Simulation summary

| crystal | system | method | remark | result |
|---|---|---|---|---|
| 4H-SiC | N(C)–P(Si) center, polytype 4H, defect charge 0, positions: C (4-fold Si coordination, 1.88-1.90 Å) and Si (4-fold C coordination, 1.88-1.89 Å) | r2SCAN meta-GGA | such values missed their lab check | C 1s core-electron binding energy shift ΔCEBE referenced to defect-free bulk (initial-state model, mean of 2 atoms at a distance of 2.2 Å from the defect centre) 0.66 eV; initial-state chemical shift of the carbon 1s binding energy for one atom 2.3 Å from the centre of the defect, referenced to the perfect lattice 0.63 eV; Si 2p core-electron binding energy shift ΔCEBE referenced to defect-free bulk (initial-state model, mean of 3 atoms at a distance of 2.5 Å from the defect centre) 0.30 eV; initial-state chemical shift of the carbon 1s binding energy for one atom 2.9 Å from the centre of the defect, referenced to the perfect lattice 0.16 eV; Si 2p core-electron binding energy shift ΔCEBE referenced to defect-free bulk (initial-state model, mean of 3 atoms at a distance of 3.7 Å from the defect centre) 0.01 eV; C 1s core-electron binding energy shift ΔCEBE referenced to defect-free bulk (initial-state model, mean of 2 atoms at a distance of 3.9 Å from the defect centre) 0.01 eV |
| cubic diamond (C) | point defect Se(C), q = 0 | r2SCAN meta-GGA | such values missed their lab check | C 1s core-electron binding energy shift ΔCEBE referenced to defect-free bulk (initial-state model, mean of 3 atoms at a distance of 1.8 Å from the defect centre) -0.59 eV; initial-state chemical shift of the carbon 1s binding energy for one atom 1.9 Å from the centre of the defect, referenced to the perfect lattice 0.23 eV; C 1s core-electron binding energy shift ΔCEBE referenced to defect-free bulk (initial-state model, mean of 3 atoms at a distance of 2.4 Å from the defect centre) 0.14 eV; C 1s core-electron binding energy shift ΔCEBE referenced to defect-free bulk (initial-state model, mean of 6 atoms at a distance of 2.6 Å from the defect centre) 0.11 eV; initial-state C 1s core-level binding energy shift relative to the pristine crystal, averaged over 2 atoms at 2.7 Å from the defect center (lower value of 2 inequivalent site types at that distance) 0.20 eV; initial-state ΔEB(C 1s) w.r.t. perfect crystal (avg. of 3 atoms at r = 2.7 Å from defect center, higher-valued of 2 site types at this r) 0.35 eV |